Crystal, Case, Theory, DOS near EF (about ±0.4 eV) [states/eV per atom], Direction-averaged Drude plasma frequency [eV], "Bare in-plane plasma frequency ωp,ab [eV]", c-axis unscreened plasma energy [eV], ρ × λ (directional average) [10⁻¹⁶ Ω m²], Basal-plane resistivity scaling figure of merit (ρ0λ) [10⁻¹⁶ Ω m²]
L10 AlTi, 1/1 superlattice, PBE, 0.891, 4.835, 5.006, 4.472, 8.833, 8.233